Crystal & System & Theory & Remark & Result \\
\hline
amorphous InZnO_x (In/Zn = 1/2) & Zn atom (bonded to 4 O; 3.74 Å from the defect) at an O vacancy holding two H (charge 0; as two H on metals; the missing O was bonded to 1 In and 3 Zn; nearest metals Zn at 1.9 Å, Zn at 2.0 Å, In at 2.1 Å, Zn at 2.7 Å and Zn at 2.9 Å) & r2SCAN & not checked against measurements; a learned potential made the glass; with the core hole its sign may differ & Zn 1s binding energy shift in the initial-state approximation, relative to the Zn mean in the pristine film 0.04 eV; initial-state Zn 1s core-level shift (CLS) from the same atom's binding energy in the pristine structure 0.01 eV \\
a shorted capacitor of polar (Pca21) Hf0.5Zr0.5O2 (001) between Ta-ended TaN(111) electrodes & 8 cation planes thick, ordered alloy, rock-salt TaN strained to fit the film, abrupt single-domain model, polarization counted from cubic fluorite, with 1/2 H added for each outermost cation at its top interface, at the top electrode & RPBE on r²SCAN+rVV10 geometries & the same calculation in r2SCAN+rVV10 missed its lab check; an electrode reconstructed; includes any change in the interface's bonding & switching-induced shift of the electron injection barrier (P away from minus toward the electrode) -0.09 eV \\
the reaction RhCl(CO)2* + H* → Rh(CO)2* + HCl* on Rh(100) & - & optB88-vdW//rev-vdW-DF2 & the same calculation in rev-vdW-DF2 missed its lab check; close to its periodic image, so may depend on the cell's size; the path's real top is probably higher; only an estimate, as no saddle converged; a reactant or product has no intact minimum & reaction barrier referenced to the separately adsorbed reactants 1.48 eV \\
monoclinic zirconium oxide & lead incorporated on the zirconium sublattice, charge -1, spin 1/2, about C1 symmetry, nucleus: O with 2 Zr at 2.03 to 2.06 Å and 1 Pb at 2.30 Å, 2.3 Å from the atom with the most spin & PBEsol on HSE06 geometries & this charge is never the stable one; the sign means little, as η is near 1 & ¹⁷O quadrupolar coupling constant CQ 0.85 MHz \\
amorphous indium gallium zinc oxide with an atomic ratio of In:Ga:Zn = 2:1:3 & H atom (neighbours In at 1.90 Å (which has 5 O), In at 2.06 Å (5 O); nearest O at 2.60 and 2.72 Å) at an O vacancy holding one H (charge 0; as H on metal; the missing O was bonded to 1 In and 2 Zn; nearest metals Zn at 1.9 Å, In at 2.2 Å, Zn at 2.2 Å, In at 2.8 Å and Zn at 3.1 Å) & r2SCAN & not checked against measurements; a learned potential made the glass; it may ionize in a larger cell; this form is never the stable one in HSE06 & ¹H a_iso 90.6 MHz; ¹H hyperfine coupling tensor principal component (smallest in magnitude) 87.0 MHz; ¹H HFCC (intermediate-magnitude principal component) 87.4 MHz; strongest principal hyperfine coupling to the hydrogen-1 nucleus 97.6 MHz \\
amorphous In-Ga-Zn oxide (In:Ga:Zn = 2:3:1) & O atom (neighbours Ga at 1.87 Å (which has 4 O), Zn at 1.89 Å (4 O), In at 2.15 Å (6 O), In at 2.20 Å (6 O); 3.97 Å from the defect) at an O vacancy (charge 0; the missing O was bonded to 1 In and 2 Ga; nearest metals In at 1.3 Å, Ga at 1.8 Å, Ga at 2.4 Å, In at 3.3 Å and Zn at 3.5 Å) & LAK ΔSCF on r²SCAN geometries & not checked against measurements; a learned potential made the glass & ΔBE(O 1s) relative to the O mean in the defect-free film 0.30 eV \\
NiSi deposition via Ni(PF3)4(g) + 2 SiH2I2(g) → NiSi(s) + SiI4(g) + 4 PF3(g) + 2 H2(g) & - & r²SCAN+rVV10//rev-vdW-DF2 & this method missed its lab check, putting depositions too far uphill & ΔE_elec of reaction 1.55 eV; ΔG_rxn (200 °C, each gas at 1 bar) -1.36 eV; ΔG_rxn (300 °C, each gas at 1 bar) -1.90 eV; ΔG_rxn (400 °C, each gas at 1 bar) -2.44 eV \\
OH-covered SiO2 (101) surface (α-cristobalite model) with 4.9 (Si-O)3Si-OH groups per nm² & etch step (*CH2)(*O)2SiF + HF(g) + NH3(g) → (*O)2SiF2 + *CH3 + NH3(g) (HF breaking the Si-C back bond, with NH3 as the proton's relay; CH2 in place of one of the site's O neighbours), 1.63 nm² cell & transition-state theory on rev-vdW-DF2//r²SCAN+rVV10 & r2SCAN+rVV10 missed its lab check on barriers & log10(k/s⁻¹) from the adsorbed state at 25 °C -26.5; log10(k/s⁻¹) from the adsorbed state at 250 °C -9.9; log10(k/s⁻¹) from the adsorbed state at 600 °C -1.1 \\
gas-phase ion-pair formation e⁻ + YCl2(OSiMe3) → YCl2⁺ + OSiMe3⁻ + e⁻ & - & r²SCAN-D4//ωB97X-D3(BJ) & not checked against measurements & 0 K thermochemical threshold energy 9.39 eV \\
magnesium- and silicon-codoped wurtzite AlN, with 8.33% and 8.33% of cation sites occupied, respectively & (0001) film at -1% biaxial strain, one quasi-random Al40Mg4Si4N48 cell, lowest unconstrained path found for polarization reversal in 48 formula units & r²SCAN+rVV10 & not checked against measurements & ΔEsw (switching barrier) 86.7 meV per formula unit \\
the aqueous cleavage of the Si-O bond of SiF3-OZr(OH)3 (a cluster model of a silicate of Zr) by HF2⁻ & 3 further explicit waters, etchant at 1 mol/L, an alternative to the lowest path found, associative path & PBE0-D3(BJ)/SMD//B3LYP-D4 & this method missed its lab check; the metal has fewer neighbors than in many solids, so may react far more easily than its film; the metal may hold too few waters; forms with a further bridge, which can be much lower, were left out & free energy of activation ΔG_act (25 °C, max. rise from reactants or any prior minimum) 56.3 kJ mol⁻¹ \\
interstitial O near the SiO2/Si0.5Ge0.5(001) interface, with Si0.5Ge0.5 strained to match Si & 0.1 Å into the Si0.5Ge0.5 from interface 1, bonded to 2 Si at charge 0, bonded to 2 Si at charge -2 & HSE06 & one site in one model & total spin magnetisation in charge state 0 0.00 μ_B; shortest bond length of the O atom, to Si, charge state 0 1.614 angstrom; Q(O) from IAO analysis, charge state 0 -0.90 e \\